Simulation summary

Calculations on a primary Si recoil in disilicon dinitride oxide (sinoite structure, c < b < a, PKA bonded to 3 N and 1 O, 200-atom cell, 0 K, recoil along [0.15 0.22 -1], 48° from the nearest bond direction, impact parameter 0.8 Å to the N atom 3.1 Å ahead, single trajectory at E_PKA = 61.6 eV) with r2SCAN molecular dynamics yield a t(E_pot,max) of 71.3 fs, a PKA displacement magnitude Δr at maximum E_pot of 2.36 angstrom, a closest approach between any two nitrogen atoms in the cell of 1.07 angstrom, a minimum N–O distance reached in the cell of 1.52 angstrom, a minimum N–Si distance reached in the cell of 1.17 angstrom and a closest approach between any two oxygen atoms in the cell of 2.31 angstrom.